DFT results

[LAK ΔSCF on r2SCAN geometries] In-Ga-O in the amorphous phase (In:Ga at. ratio 1:5), O atom (of a hydroxyl; neighbours Ga at 1.98 Å (which has 5 O), In at 2.29 Å (5 O), In at 2.57 Å (4 O); H at 0.976 Å; 0.98 Å from the defect) at interstitial H (charge -1; as a hydroxyl; nearest metals Ga at 2.6 Å, Ga at 2.6 Å, In at 2.8 Å, Ga at 3.1 Å and Ga at 3.1 Å) (remark: a learned potential made the glass; metals trap two of the electrons, and in HSE06 such forms are almost never as stable as charge +1; without the cell's charged background, about 0.2 eV higher per unit of positive charge): core-level O 1s binding-energy shift (relative to its element's mean in the defect-free film) = 0.34 eV
[transition-state theory on rev-vdW-DF2//r2SCAN+rVV10] α-cristobalite SiO2(101) with 4.9 single Si-OH groups per nm², reaction O-Hf(NEtMe)3* → O-Hf(NEtMe)(NMeCHMe)* + HNEtMe (hydrogen transfer between ligands; following O-H* + Hf(NEtMe)4 → O-Hf(NEtMe)3* + HNEtMe; the grafted Hf is bonded to one O and one OH of the surface), 1.63 nm² slab cell (remark: not checked against measurements; the products lie above the transition state): log10 of the rate constant of crossing the barrier in s⁻¹ (100 °C) = -4.0, log10 of the rate constant of crossing the barrier in s⁻¹ (200 °C) = -0.4, log10 of the rate constant of crossing the barrier in s⁻¹ (300 °C) = 2.0, log10 of the rate constant of crossing the barrier in s⁻¹ (400 °C) = 3.6
[PBEsol on HSE06 geometries] 4H-SiC [P63mc], B_i, 4H polytype, charge 0, spin 1/2, about Cs symmetry, nucleus: C with 4 Si at 1.84 to 1.91 Å, 2.63 Å from the atom with the most spin, mean of 2 alike (remark: this charge is never the stable one): isotropic ¹³C hyperfine coupling a = 18.0 MHz, axial ¹³C hyperfine coupling b (A∥ = a + 2b) = 2.59 MHz, net spin on the atom (in its Voronoi cell) = 0.028 electrons
[optB88-vdW//r2SCAN+rVV10] clean (0001) facet of Ru, reaction [C2F3O2]* + HfCl4 → Cl* + [C2F3O2]HfCl3* at a full inhibitor layer of CF3COOH (bound by CF3COOH → C2O2F3* + ½ H2; 6.3 per nm²), less one molecule per cell,, lateral cell area: 1.57 nm² (remark: not checked against measurements): reaction energy (from the separated reactants to the adsorbed products) = -0.86 eV
[r2SCAN-D4//ωB97X-D3(BJ)] reaction RuH2(CO)3(g) → RuH(CO)3(g) + H(g) (remark: not checked against measurements): bond dissociation energy at 0 K = 2.91 eV
[r2SCAN+rVV10] Mg-doped wurtzite GaN with 12.5% cation substitution and compensating N vacancies on 4.17% of N sites, no applied stress, one SQS realization with cell contents Ga42Mg6N46: volume per cation site = 23.23 Å³, c/a ratio = 1.621, mean internal parameter u = 0.3796
[r2SCAN+rVV10 on rescaled r2SCAN geometries] RuAl [Pm-3m], S trapped at a vacancy of Ru, S next to 7 Ru and 4 Al, one Al atom moved from its own site to a site of Ru, including the vacancy's formation, S taken from H2S with release of H2, removed Ru referred to the pure element (remark: not checked against measurements): solution energy (without zero-point energy) = 1.28 eV, solution energy (with zero-point energy from r2SCAN) = 1.19 eV
[r2SCAN] amorphous In-Ga oxide (In:Ga = 1:1), Ga atom (bonded to 5 O; 3.76 Å from the defect) at interstitial H (charge -1; as H on metal; nearest metals Ga at 1.6 Å, In at 1.8 Å, Ga at 3.3 Å, In at 3.3 Å and In at 3.5 Å) (remark: such values missed their lab check; a learned potential made the glass; usually not the lowest form at this charge; includes a lasting rearrangement of the glass): quadrupole coupling C_Q of ⁷¹Ga = -20.2 MHz, field-gradient asymmetry η = 0.36
[HSE06 ΔSCF on r2SCAN geometries] Ga-Zn-O in the amorphous phase (Ga:Zn at. ratio 1:2), O atom (of a hydroxyl; neighbours Zn at 1.93 Å (which has 4 O), Zn at 2.00 Å (4 O); H at 0.973 Å; 0.97 Å from the defect) at interstitial H (charge -1; as a hydroxyl; nearest metals Zn at 2.5 Å, Zn at 2.7 Å, Zn at 2.8 Å, Ga at 2.9 Å and Ga at 3.0 Å) (remark: a learned potential made the glass; it may ionize in a larger cell; metals trap two of the electrons, and in HSE06 such forms are almost never as stable as charge +1; without the cell's charged background, about 0.2 eV higher per unit of positive charge): core-level O 1s binding-energy shift (relative to its element's mean in the defect-free film) = 0.45 eV
[r2SCAN] Mo atom inserted into amorphous Zr2Al2O7, charge state +5, EF at midgap, averaged over the lowest-energy site of each cell (remark: not checked against measurements; a learned potential made the glass): solution energy (against bulk Mo) = 2.28 eV, solution energy (against a free Mo atom) = -3.33 eV
[HSE06 on r2SCAN geometries] amorphous InGaZnO4 (a-InGaZnO4), Ga atom (bonded to 5 O at 1.85 to 2.19 Å), quenched structure 1, no defects (remark: such values missed their lab check; a learned potential made the glass): quadrupole coupling C_Q of ⁷¹Ga = -9.1 MHz
[PBEsol] hafnon (HfSiO4), interstitial boron (B_i) diffusion, path: the lowest for long-range travel along one line, charge -1 (remark: a rival form or path lies close; not checked against measurements): lowest principal value of the saddle's elastic dipole less the ground state's orientation average (positive if it expands the crystal) = -22.4 eV, middle principal value of the saddle's elastic dipole less the ground state's orientation average (positive if it expands the crystal) = -9.5 eV, highest principal value of the saddle's elastic dipole less the ground state's orientation average (positive if it expands the crystal) = 0.1 eV
[HSE06] monoclinic HfO2 [P21/c], Co on Hf's site, charge -2, spin 3/2, about C1 symmetry, nucleus: O with 3 Hf at 2.10 to 2.19 Å and 1 Co at 2.22 Å, 2.22 Å from the atom with the most spin: principal ¹⁷O hyperfine value (smallest in size) = -7.56 MHz, principal ¹⁷O hyperfine value (middle in size) = -7.63 MHz, principal ¹⁷O hyperfine value (largest in size) = -13.7 MHz, core-polarization part of the isotropic ¹⁷O hyperfine coupling = 0.92 MHz
[TASK on r2SCAN geometries] InP (F-43m) with Mg on 3.12% of the In sites (6.1×10²⁰ cm⁻³), periodic array of neutral dopants, at the undoped r2SCAN+rVV10 lattice, no spin-orbit coupling (remark: not checked against measurements): Fermi level below the valence band edge (undoped host with as many holes in jellium) = 0.182 eV
[HSE06-D3(BJ)//r2SCAN+rVV10] Cu2O(100) with 5.6×10¹⁴ cm⁻² bridging OH (copper native oxide model), tricarbonyl(trimethylenemethane)ruthenium adsorbed on a full inhibitor layer of acetylacetone (enol) (bound by Hacac + OH* → C5H7O2* + H2O; 2.8 per nm²), less one molecule per cell,, lateral cell area: 1.43 nm² (remark: not checked against measurements): molecular adsorption energy (negative if bound) = -0.71 eV
[PBEsol ΔSCF on r2SCAN geometries] ZrSiO4 [I41/amd], V_Si, charge -4, atom: O with 2 Zr at 1.90 to 2.01 Å, 1.8 Å from the defect (remark: such values missed their lab check): core-level O 1s binding-energy shift (relative to the perfect crystal) = -3.12 eV
[RPBE on r2SCAN geometries] IrAl [Pm-3m], Ge on Ir's site at the antiphase boundary on (110), with a shift of 1/2[1-11], after sliding sideways from the ideal structure (remark: not checked against measurements): segregation energy (on the site nearest the fault plane, negative if bound) = -0.966 eV
[a collision-limit estimate on r2SCAN-D4//PBE0-D3(BJ)] the gas-phase reaction SO2Cl2 → SO2Cl + Cl (remark: not checked against measurements): log10 of an upper bound on the high-pressure rate constant in s⁻¹ (200 °C) = -9.4, log10 of an upper bound on the high-pressure rate constant in s⁻¹ (300 °C) = -4.7, log10 of an upper bound on the high-pressure rate constant in s⁻¹ (400 °C) = -1.4
[B2GP-PLYP-D3(BJ)//ωB97X-D3(BJ)] gas-phase ion-pair formation e⁻ + TeMe(SiH3) → Te(SiH3)⁻ + CH3⁺ + e⁻ (remark: not checked against measurements): thermochemical threshold energy at 0 K = 9.61 eV
[PBEsol at r2SCAN's lattice] α-Al2O3 [R-3c], H_i-Hf_Al complex, charge -1, C1 but nearly C3 symmetry, local vibrational mode: the 3rd highest of 3: harmonic wavenumber = 1097 cm-1
[transition-state theory on rev-vdW-DF2//r2SCAN+rVV10] Si(110) with a monolayer of F (one on each outermost Si atom), etch step (*Si)SiF3 + HF(g) → *SiH + SiF4(g) (HF breaking the last Si-Si back bond; once the site has reacted with 2 F2), periodic slab with a lateral area of 1.25 nm² (remark: r2SCAN+rVV10 missed its lab check on barriers; a higher saddle may lie on the way; a lower path may exist): log10 of the rate of crossing the barrier in s⁻¹ (from the gas at 1 Torr, per free site, 25 °C) = -23.5, log10 of the rate of crossing the barrier in s⁻¹ (from the gas at 1 Torr, per free site, 250 °C) = -12.4, log10 of the rate of crossing the barrier in s⁻¹ (from the gas at 1 Torr, per free site, 600 °C) = -6.4, log10 of the rate constant of crossing the barrier in s⁻¹ (from the adsorbed state, 25 °C) = -17.3, log10 of the rate constant of crossing the barrier in s⁻¹ (from the adsorbed state, 250 °C) = -5.0
[PBEsol on rescaled r2SCAN geometries] RhAl [Pm-3m], free-standing (110) nanofilm (thickness 1.47 nm), at 300 K, for charge transport in the [1-10] direction in a slab of 7 atomic planes (remark: not checked against measurements): ballistic conductance per width (Fermi level shifted by -0.2 eV) = 7.11 G₀/nm, ballistic conductance per width (Fermi level shifted by -0.1 eV) = 6.78 G₀/nm, ballistic conductance per width (Fermi level shifted by +0.1 eV) = 7.13 G₀/nm, ballistic conductance per width (Fermi level shifted by +0.2 eV) = 8.36 G₀/nm
[HSE06-D3(BJ)//r2SCAN+rVV10] amorphous Si3N4 with 4.3 NH2 and 4.3 NH per nm², reaction [C2H3O2]* + Hf(NMe2)4 → NMe2* + [C2H3O2]Hf(NMe2)3 (Hf(NMe2)4 = tetrakis(dimethylamido)hafnium) at a full inhibitor layer of acetic acid (bound by AcOH + NH2* → C2H3O2* + NH3; 4.3 per nm²), less one molecule per cell,, 1.16 nm² cell (remark: not checked against measurements; its edge-sharing tetrahedra may be unusually reactive; one patch of a glass that a learned potential made; the slab has a lower form): reaction energy (from the separated reactants to the adsorbed products) = -1.75 eV
[r2SCAN-D4//ωB97X-D3(BJ)] exchange reaction Zn(C2H5)2(g) + Al(CH3)3(g) → Zn(C2H5)(CH3)(g) + Al(C2H5)(CH3)2(g) (remark: not checked against measurements): reaction enthalpy at 298 K = -2.0 kJ/mol